Calculated properties

Task: estimate the r2SCAN meta-GGA result for Al4NP2As (space group Cm).
Answer: mean distance from the Al site to its first shell of neighbours 2.226 Å

Q: What does GGA-PBEsol give for Al$_4$ScLuS$_8$ (space group C2/m, No. 12)?
A: The mean distance from the Al site to its first shell of neighbours is 2.403 Å.